First-principles data

| Crystal | Symmetry | Case | Theory | Result |
|---|---|---|---|---|
| Ni2GeSi | Pmc21 | +1.5% uniaxial strain along [100] | DFT-PBEsol | longest distance from Ge to its first shell of neighbours 2.421 Å; mean transverse strain -0.667 % |
| SnGeSc2Sb2S8 | C222, #21 | +1.5% equibiaxial strain in (001) | DFT-PBEsol | longest distance from Ge to its first shell of neighbours 2.884 Å; strain normal to the (001) plane -1.208 % |
| ordered WGe0.25Si1.75 | Pm, #6 | +0.8% equibiaxial strain in (001) | DFT-PBE | longest distance from Ge to its first shell of neighbours 2.696 Å; strain normal to the (001) plane -0.278 % |
| GeSi5 | Imm2, #44 | pressure: 2 GPa | DFT-PBEsol | longest distance from Ge to its first shell of neighbours 2.383 Å; change in volume -2.105 % |
| ordered Ge1.5Si1.5N4 | Cc, #9 | +3% equibiaxial strain in (010) | DFT-PBE | longest distance from Ge to its first shell of neighbours 1.911 Å; strain normal to the (010) plane -2.027 % |
| orthorhombic GeSe | - | -3% equibiaxial strain in (100) | rev-vdW-DF2 | longest distance from Ge to its first shell of neighbours 2.595 Å; strain normal to the (100) plane 0.798 % |
| Ta2NbGe3Si3 | C2 | +1% uniaxial strain along [100] | DFT-PBEsol | longest distance from Ge to its first shell of neighbours 2.865 Å; mean transverse strain -0.172 % |
| PtNi3GeSi3 | Pm | +2.4% biaxial strain in the (010) plane | DFT-PBEsol | longest distance from Ge to its first shell of neighbours 2.597 Å; strain normal to the (010) plane -3.347 % |
| Sn2GeSiO8 | P2/m, #10 | -2% equibiaxial strain in (001) | DFT-PBEsol | longest distance from Ge to its first shell of neighbours 1.906 Å; strain normal to the (001) plane 2.378 % |
| Si5GeN8 | Pm | -1.5% biaxial strain in the (001) plane | DFT-r2SCAN | longest distance from Ge to its first shell of neighbours 1.821 Å; strain normal to the (001) plane 1.072 % |
| ordered Ge0.75Si0.25O2 | C2/m, #12 | +1% uniaxial strain parallel to [001] | DFT-r2SCAN | longest distance from Ge to its first shell of neighbours 1.922 Å; mean transverse strain -0.313 % |
| ordered GeS0.5Se0.5 | Pmn21, #31 | +1.5% equibiaxial strain in (010) | rev-vdW-DF2 | longest distance from Ge to its first shell of neighbours 2.599 Å; strain normal to the (010) plane -0.643 % |
| SnGe3Te4 | Cm | -1.2% biaxial strain in the (001) plane | DFT-PBEsol | longest distance from Ge to its first shell of neighbours 3.113 Å; strain normal to the (001) plane 2.076 % |
| CdGeAs2 | Amm2, #38 | - | DFT-PBE | longest distance from Ge to its first shell of neighbours 2.707 Å |
| PdPt3Ge4 | Pm | +1.5% biaxial strain in the (010) plane | DFT-PBE | longest distance from Ge to its first shell of neighbours 2.720 Å; strain normal to the (010) plane -1.840 % |
| ordered Ge0.25Si0.75 | Cm, #8 | +2% uniaxial strain parallel to [001] | DFT-PBE | longest distance from Ge to its first shell of neighbours 2.504 Å; mean transverse strain -0.337 % |
| ordered Ge2.5Si0.5N4 | Pm, #6 | pressure: 5 GPa | DFT-PBE | longest distance from Ge to its first shell of neighbours 1.881 Å; change in volume -2.511 % |
| GeSi2O6 | C2, #5 | -0.8% equibiaxial strain in (001) | DFT-PBEsol | longest distance from Ge to its first shell of neighbours 1.743 Å; strain normal to the (001) plane 0.280 % |
| ordered Ge0.25Si0.75O2 | C2, #5 | -1% uniaxial strain parallel to [010] | DFT-PBEsol | longest distance from Ge to its first shell of neighbours 1.743 Å; mean transverse strain 0.022 % |
| WGeSi | C2/m, #12 | -2.4% equibiaxial strain in (010) | DFT-r2SCAN | longest distance from Ge to its first shell of neighbours 2.699 Å; strain normal to the (010) plane 1.341 % |
| ordered Ge0.3Si0.7 | Imm2, #44 | +1.5% equibiaxial strain in (001) | DFT-r2SCAN | longest distance from Ge to its first shell of neighbours 2.422 Å; strain normal to the (001) plane -1.082 % |
| La2Mn3Ir3Ge4 | P2/m, #10 | -1.5% equibiaxial strain in (001) | DFT-PBEsol | longest distance from Ge to its first shell of neighbours 2.537 Å; strain normal to the (001) plane 1.189 % |
| Ge3Si | Pmn21 | +0.75% uniaxial strain along [001] | DFT-PBEsol | longest distance from Ge to its first shell of neighbours 2.470 Å |
| PdNi3GeSi3 | Pm, #6 | -2.25% equibiaxial strain in (100) | DFT-PBEsol | longest distance from Ge to its first shell of neighbours 2.807 Å; strain normal to the (100) plane 2.652 % |
| Ti2SiGe3 | C2 | -1% uniaxial strain along [001] | DFT-r2SCAN | longest distance from Ge to its first shell of neighbours 2.881 Å; mean transverse strain 0.245 % |
| In2GeSiO7 | Cm | -1.6% biaxial strain in the (100) plane | DFT-PBEsol | longest distance from Ge to its first shell of neighbours 1.752 Å; strain normal to the (100) plane 1.651 % |
| GeS2 | Ibam, #72 | +1.2% equibiaxial strain in (001) | r²SCAN+D3(BJ) | longest distance from Ge to its first shell of neighbours 2.227 Å; strain normal to the (001) plane -0.029 % |
| ordered Ge0.5Si0.5O2 | C2, #5 | +1.5% equibiaxial strain in (001) | DFT-PBE | longest distance from Ge to its first shell of neighbours 1.759 Å; strain normal to the (001) plane -0.333 % |
| ordered PdSi0.25Ge0.75 | Pm, #6 | pressure: 20 GPa | DFT-r2SCAN | longest distance from Ge to its first shell of neighbours 2.743 Å; change in volume -10.12 % |
| HfZrGe2O8 | Pmm2, #25 | pressure: 4 GPa | PBE+D3(BJ) | longest distance from Ge to its first shell of neighbours 1.925 Å; change in volume -2.544 % |
| ordered WGe0.6Si1.4 | Fmm2, #42 | +2% uniaxial strain parallel to [100] | DFT-PBE | longest distance from Ge to its first shell of neighbours 2.728 Å; mean transverse strain -0.264 % |
| ordered Zr0.5Ti0.5Ge | Amm2, #38 | -0.75% uniaxial strain parallel to [100] | DFT-PBE | longest distance from Ge to its first shell of neighbours 3.266 Å; mean transverse strain 0.331 % |